Computed values

At the PBE0-D3(BJ)//ωB97X-D3(BJ) level, the ligand-exchange pathway from NbCl$_{5}$ + Al(CH$_{3}$)$_{3}$ to Nb(CH$_{3}$)Cl$_{4}$ + Al(CH$_{3}$)$_{2}$Cl in the gas phase (remark: not checked against measurements) shows a Δ$_{r}$H(298 K) of -51.5 kJ/mol.
According to non-spin-polarized r2SCAN+rVV10//rev-vdW-DF2, the reaction Ta(NH)Br2* → TaNBr2* + H* on ε-TaN(10-11) (remark: the same calculation in rev-vdW-DF2 missed its lab check; these minima needn't be the lowest) has a forward reaction barrier relative to the local minimum directly before the TS of 1.065 eV and a reverse barrier height measured from the first local minimum past the saddle point of 1.008 eV.
According to transition-state theory on r2SCAN+rVV10, HfCl4 adsorbed on a full inhibitor layer of (dimethylamino)trimethylsilane (bound by SiMe3(NMe2) + H* → SiC3H9* + C2H7N; 3.4 per nm²) on amorphous TiO$_{2}$ with 4.1 OH/nm² (1.46 nm² cell, gas at 10 Pa) (remark: not checked against measurements; it binds more strongly between the inhibitors; one patch of a glass that a learned potential made; rates may be too high at low temperature; with estimated vibrations) has a log10 θ$_{mol}$,eq (fractional, non-reactive) at 250 °C of -9.2.
According to RPBE + transition-state theory with a kT/h prefactor, a silicon dangling bond back-bonded to one silicon and two germanium atoms near the interface of HfO$_{2}$/SiO$_{2}$ on Si$_{0.75}$Ge$_{0.25}$(001) biaxially strained to match silicon (0.6 Å into the Si0.75Ge0.25 from interface 4, the lower (001) face of Si0.75Ge0.25 against SiO2, total charge 0, reaction: Si-H + NH3 → Si-NH2 + H2) (remark: one path at one site in one model; the bonds that change differ from those named; an end point may not be fully relaxed; more than one step, with one saddle converged; not checked against measurements) has a log10(k$_{f}$/s⁻¹) with zero-point energy correction at 125 °C of 2.8 and a log10(k$_{f}$/s⁻¹) with zero-point energy correction at 400 °C of 7.2.
According to rev-vdW-DF2, the reaction Ru(CH2CHCHCH2)(PhEt)* → Ru(CH2CHCHCH2)* + PhEt* on Ru(0001) precovered with 7.5 H per nm² (1.59 nm² cell, PhEt: ethylbenzene) (remark: the barrier may be far too high, as the path may not begin at the reactant's lowest pose) has a d$_{TS}$(Ru-C), breaking bond of 2.54 Å, a modulus of the imaginary harmonic frequency of the transition structure on a rigid slab of 98 cm-1, a net atomic Bader charges summed over the adsorbate in the transition state of -0.29 e and a zero-point energy correction to the forward activation energy of -0.02 eV.
According to transition-state theory on rev-vdW-DF2//r2SCAN+rVV10, acetic acid adsorbed on NH$_{2}$/NH-terminated amorphous Si$_{3}$N$_{4}$ (4.3 NH$_{2}$/nm², 4.3 NH/nm²) (1.16 nm² cell) (remark: not checked against measurements; one patch of a glass that a learned potential made; the slab has a lower form) has an Arrhenius activation energy E$_{a}$,des for desorption of the intact molecule, T = 250 °C of 0.86 eV, a log10[k$_{des}$,mol (s⁻¹)] at 150 °C of 7.9, a log10[k$_{des}$,mol (s⁻¹)] at 250 °C of 9.9, a log10[k$_{des}$,mol (s⁻¹)] at 350 °C of 11.2 and a log10[k$_{des}$,mol (s⁻¹)] at 450 °C of 12.2.
According to scalar-relativistic r2SCAN, a pair of neutral Cl and Sr atoms in vacuum (lowest electronic state found) has a relative energy E$_{rel}$ of the second-lowest vs. the lowest electronic configuration found at 0.3 Å of 0.94 eV, a relative energy E$_{rel}$ of the second-lowest vs. the lowest electronic configuration found at 0.35 Å of 0.85 eV, a relative energy E$_{rel}$ of the second-lowest vs. the lowest electronic configuration found at 0.4 Å of 0.83 eV, a relative energy E$_{rel}$ of the second-lowest vs. the lowest electronic configuration found at 0.45 Å of 0.62 eV, a relative energy E$_{rel}$ of the second-lowest vs. the lowest electronic configuration found at 0.7 Å of 0.57 eV and a relative energy E$_{rel}$ of the second-lowest vs. the lowest electronic configuration found at 0.9 Å of 0.64 eV.
According to ωB97M-V/SMD//B3LYP-D4 with no outer waters, aqueous [Ag(C2H3O2)(H2O)2] (distorted T-shaped, singlet, ligand bound by 1 carboxyl O; ligand, in any protonation state: acetate) has an Ag–O(carboxyl) Wiberg bond index of 0.22, a smallest Ag–O(water) Wiberg bond index (WBI) of 0.06 and a largest Ag–water Wiberg bond order of 0.15.
At the rev-vdW-DF2 level, the reaction Al(hfac)I2* → AlI2* + hfac* on Al-terminated θ-CuAl2(001) (hfac: hexafluoroacetylacetonate) (remark: this method missed its lab check; an adsorbate has partly split) shows an activation barrier relative to the adsorbed reactant of 0.70 eV.
At the optB88-vdW//r2SCAN+rVV10 level, the reaction HfCl4 → HfCl3* + Cl* at a full inhibitor layer of hexanethiol (bound by HexSH + OH* → C6H13S* + H2O; 4.2 per nm²), less one molecule per cell, on amorphous HfO$_{2}$ with 6.7 OH/nm² (1.19 nm² cell) (remark: not checked against measurements; one patch of a glass that a learned potential made) shows a reaction energy from the separated reactants to the adsorbed products of -1.00 eV.
At the ωB97M-V without VV10//ωB97X-D3(BJ) level, gaseous HfF4(AsH3) (name: (arsine)tetrafluorohafnium) (remark: not checked against measurements) shows an isotropic static electronic polarizability of 10.1 Å^3.
According to r2SCAN + Boltzmann transport with electron-phonon scattering, B2 MgAg (remark: this method missed its lab check) has a ρ$_{ph}$(295 K) of 3.67 μΩ-cm and an electron mean free path at 295 K, ρλ/ρ$_{ph}$ of 25.2 nm.
According to r2SCAN ΔSCF, an In atom (with a share of the trapped electrons; neighbours O at 2.16, 2.20, 2.25 and 2.27 Å; nearest metal In at 2.78 Å; 1.99 Å from the defect) at an O vacancy holding one H (charge -1; as H on metal; the missing O was bonded to 3 In; nearest metals In at 1.8 Å, In at 2.0 Å, In at 2.5 Å, Zn at 2.6 Å and In at 3.6 Å) in amorphous 3:1:1 indium-gallium-zinc oxide (remark: not checked against measurements; a learned potential made the glass; metals trap two of the electrons, and in HSE06 such forms are almost never as stable as charge +1; without the cell's charged background, about 0.2 eV higher per unit of positive charge) has a ΔBE(In 3d) relative to the In mean in the defect-free film of -0.31 eV.
At the r2SCAN-D4//ωB97X-D3(BJ) level, the gas-phase dissociative ionization e⁻ + SnMe3(OiPr) → SnMe3 + OiPr⁺ (rearranged) + 2 e⁻ (remark: not checked against measurements) shows a thermochemical threshold E$_{th}$(0 K) of 9.03 eV.
At the LAK on r2SCAN geometries level, an O atom (bonded to 2 In and 1 Ga; to 2 In, 1 Ga and 1 Zn without the defect; 2.81 Å from the defect) at an O vacancy holding two H (charge +2; as one H on metal and a hydroxyl; the missing O was bonded to 2 In, 1 Ga and 1 Zn; nearest metals In at 1.6 Å, Ga at 2.4 Å, In at 2.5 Å, Zn at 2.8 Å and In at 3.7 Å) in amorphous 4:1:1 indium-gallium-zinc oxide (remark: such values missed their lab check; a learned potential made the glass) shows a ¹⁷O C_Q of 4.47 MHz.
At the optB88-vdW//rev-vdW-DF2 level, the reaction cyclo[CCCH2CHCHCHCHCH]* → cyclo[CCCHCHCHCHCHCH]* + H* on Si-terminated IrSi(011) (axes b < a < c) (remark: not checked against measurements) shows a reaction energy relative to isolated adsorbed species, without coadsorbate interactions of 0.72 eV.
According to HSE06 ΔSCF on r2SCAN+rVV10 geometries, a C atom (in C9H17HfN2; bonded to 3 H and N; one of 4 alike) of the adsorbed product of the step Si-H* + HfCp(NMe2)3 → Si-Hf(C5H5)(NMe2)2* + HNMe2 on (2×1)-reconstructed Si(100) surface with each dimer atom capped by one H (coverage 0.85 per nm²) (remark: not checked against measurements; the product may have lower forms) has a XPS C 1s chemical shift referenced to C bonded to 3 H and one N in gaseous tris(dimethylamido)cyclopentadienylhafnium of -0.05 eV.
According to r2SCAN meta-GGA, aluminum-site boron ($\mathrm{B_{Al}}$) in wurtzite aluminum nitride (P6$_{3}$mc) (charge 0, C3v symmetry, atom: the defect's B, with 4 N as neighbours) has an on-site force constant along the stiffest axis (all other atoms fixed) of 16.1 eV/Å², a middle eigenvalue of the on-site force-constant matrix with all other atoms held fixed of 14.8 eV/Å² and a lowest eigenvalue of the single-atom Hessian (all other atoms frozen) of 14.7 eV/Å².
At the rev-vdW-DF2 on r2SCAN+rVV10 geometries level, the reaction Si-CH3 + CH3OH → Si-OCH3 + CH4 of one molecule with one Si-CH3 bond in Si$_{36}$N$_{22}$C$_{28}$H$_{54}$ model of a-SiCN:H at 39 at% H (at one 1.87 Å bond picked as typical, with the attacked Si bonded to 1 H and 3 C, and the leaving C to 3 H and 1 Si at angles of 105°, 113° and 114° to the bond) (remark: the same calculation in r2SCAN+rVV10 missed its lab check on reaction energies; the glass is a bond-switching model) shows an overall reaction energy from the separated molecule and glass to the reacted glass and gaseous by-product (negative if exothermic) of -1.24 eV.
At the r2SCAN-D4/SMD//B3LYP-D4 level, the aqueous cleavage of the Si-O bond of Si(OH)3-OSO2OH (a cluster model of SiO2 in sulfuric acid) by H3PO4 (3 further explicit waters, etchant at 1 mol/L, associative path) (remark: this method missed its lab check; the change with temperature is unreliable) shows a log10 of the reaction rate per bond in 1/s from the Eyring equation at 80 °C with 1 M etchant of 6.7 and a log10 of the reaction rate per bond in 1/s from the Eyring equation at 160 °C with 1 M etchant of 7.8.
At the rev-vdW-DF2 level, Cl loss from SiCl$_{3}$N(C(CH$_{3}$)(NCH$_{3}$))(CH$_{3}$)* to give SiCl$_{2}$N(C(CH$_{3}$)(NCH$_{3}$))(CH$_{3}$)* + Cl* on the Ru/Si-terminated (110) facet of RuSi (CsCl prototype) shows a d$_{TS}$(Si-Cl), breaking bond of 2.18 Å, a modulus of the imaginary harmonic frequency of the transition structure on a rigid slab of 126 cm-1, a net atomic Bader charges summed over the adsorbate in the transition state of -0.19 e and a zero-point energy correction to the forward activation energy of -0.01 eV.
At the HSE06-D3//r2SCAN+rVV10 level, CoCp(CO)2 adsorbed on dried amorphous SiO2, with strained, exposed Si and 1.4 free OH per nm² (coverage 0.69 per nm², reacted: its Co on 1 Si, 1 of its C on 1 O, inserted into a surface bond, and in the surface 1 Si-O bond opened) (remark: the same calculation in r2SCAN+rVV10 missed its lab check; one small patch, and a learned potential made the glass; the surface is metastable, as it has a lower form; other products may be lower) shows an energy of reactive adsorption from the gas phase, negative for exothermic adsorption of -1.30 eV.
According to HSE06 at r2SCAN's lattice, silicon-site aluminum neighboring an oxygen vacancy ($\mathrm{Al_{Si}}$–$\mathrm{V_{O}}$) in sinoite (disilicon dinitride oxide) (charge +1, C1 symmetry) has an interatomic distance d_Al–N from the defect Al, averaged over 3 adjacent N atoms of 1.753 Å.
According to CCSD(T)//ωB97X-D3(BJ), gaseous C2F2 (name: difluoroacetylene) has a first vertical ionization energy of 11.46 eV, an adiabatic ionisation potential (AIP) of 11.13 eV and an EA (adiabatic) of 0.61 eV.